compound, space group, method, ρλ product along the least favorable axis [×10⁻¹⁶ Ω m²]
CaPd4Al6 intermetallic, P-6m2, r²SCAN, 21.5